Crystal & Space group & experiment & Functional & Remark & Result \\
\hline
Ti$_{4}$Ni$_{2}$N (titanium nickel nitride) & Fd$\bar{3}$m & - & DFT-r2SCAN & - & ε$_{2}$^inter(3 eV) 25; ε$_{2}$^inter(5 eV) 8.4 \\
intermetallic Ca$_{8}$Pt$_{2}$Bi & C2/m & - & DFT-r2SCAN & - & ħω_p (intraband, unscreened) 2.16 eV; minimum unscreened plasma energy over polarizations 1.91 eV; lowest plasmon energy 10.20 eV; −ε$_{1}$/ε$_{2}$ at 633 nm 0.45; opaque-surface solar absorptance α$_{sol}$ 47 %; visible light transmittance of a 10 nm film 45 % \\
Ba$_{3}$CaS$_{4}$ (barium calcium sulfide) & P4/mmm & - & r2SCAN+rVV10 & - & linear pressure coefficient of E$_{g}$ -48.1 meV/GPa; calculated slope of E$_{g}$ versus the natural logarithm of volume 2.34 eV; calculated direct-gap volume deformation potential a$_{V}$ 2.34 eV; bulk modulus B 48.7 GPa \\
YPt$_{5}$Sb (yttrium platinum antimonide) & P4/mmm & - & DFT-r2SCAN & - & volume-normalised absorption cross-section of a small spherical particle in water over 400–700 nm 11 μm²/μm³; volume-normalised absorption cross-section of a small spherical particle in water over 700–1350 nm 2.3 μm²/μm³ \\
Y$_{2}$Ni$_{3}$RuGe$_{4}$ (yttrium nickel ruthenium germanide) & P$\bar{4}$m2 & - & DFT-r2SCAN & - & d$_{NN}$(Ni–Ge) 2.34 Å; d$_{NN}$(Ru–Ge) 2.43 Å; d$_{NN}$(Y–Ni) 3.08 Å \\
RbBiPo$_{2}$ & R$\bar{3}$m & - & r2SCAN+rVV10 & - & calculated lowest direct bandgap 0.86 eV; bandgap calculated with spin–orbit coupling (SOC) 0.00 eV \\
intermetallic Ca$_{2}$Ag & C2/m & - & DFT-r2SCAN & - & formation energy per atom -0.2 eV per atom \\
intermetallic Ti$_{2}$VPt$_{5}$ & Ibam & - & DFT-r2SCAN & - & average Bader volume per Ti atom 9.0 Å3; average Bader volume per V atom 9.5 Å3; average Bader volume per Pt atom 18.7 Å3 \\
intermetallic HfZr$_{2}$Zn$_{2}$ & P4/mbm & - & DFT-r2SCAN & metallic, and in good metals electrons carry most of the heat & bulk-to-shear modulus ratio 2.36; speed of sound (longitudinal) 4.56 km s⁻¹; transverse acoustic velocity 2.38 km s⁻¹; average acoustic velocity 2.66 km s⁻¹; Debye temp. 294 K; lower limit of lattice thermal conductivity 0.71 W/(m K) \\
MgNi2Zn & Fm-3m & - & DFT-r2SCAN & - & orbital-resolved DOS at E$_{F}$ for Ni 3d (eV⁻¹ per Ni atom) 0.36; orbital-resolved DOS at E$_{F}$ for Zn 3d (eV⁻¹ per Zn atom) 0.008 \\
Ca$_{4}$Bi$_{2}$Te (calcium bismuth telluride) & I$\bar{4}$2d & - & r2SCAN+rVV10 & - & linear pressure coefficient of E$_{g}$ -31.1 meV/GPa; calculated slope of E$_{g}$ versus the natural logarithm of volume 1.23 eV; bulk modulus B 39.4 GPa \\
Cu$_{4}$SnS$_{4}$ (copper tin sulfide) & P2$_{1}$/c & Cu4SnS4 (Pnma): formation enthalpy = -327.7 kJ/mol (298 K, EMF) & DFT-r2SCAN & - & formation energy per atom -0.3 eV per atom \\
C$_{7}$H$_{5}$FO$_{2}$ & P2$_{1}$/c & - & r2SCAN+rVV10 & - & atomic volume 10 Å3/atom \\
FeSeS & P2$_{1}$/c & - & DFT-r2SCAN & - & unsigned quadrupole coupling constant (QCC) of S 23.4 MHz; highest NQR transition frequency for S 11.8 MHz \\
CoInGaO$_{4}$ (cobalt indium gallium oxide) & Imma & - & r2SCAN+U & - & formation energy per atom -1.8 eV per atom \\
In$_{2}$AlCrO$_{6}$ (indium aluminum chromium oxide) & R3 & - & DFT-HSE06 & - & largest unsigned sphere-projected magnetic moment among chromium sites 2.46 μB \\